C on Si's site near the interface of nitrided SiO2 on the polar faces of 4H-SiC, 1.1 Å into the 4H-SiC from interface 2, the C face, (000-1), of 4H-SiC against nitrided SiO2, at a site bonded to 2 C + 2 N, Fermi level at the VBM of 4H-SiC, against graphite and Si by HISS (remark: one site in one model; includes a wider rearrangement of the stack; its rebonding leaves an atom further out short of a bond; not checked against measurements) => formation energy of the defect with charge q = +1 3.84 eV
O_i defect in amorphous In-Ga-Zn oxide, cation ratio In:Ga:Zn = 3:2:1, site where it relaxes to a peroxide ion at charge 0, O bonded to In (2.13, 2.27 Å) and its partner O to In (2.23, 2.25, 2.34 Å), E_F at the conduction band bottom, against ½O2 by r2SCAN (remark: a learned potential made the glass; not checked against measurements, and a related check on crystals missed; a single hole may be bound too weakly; one site in one model) => formation energy at charge -1 0.18 eV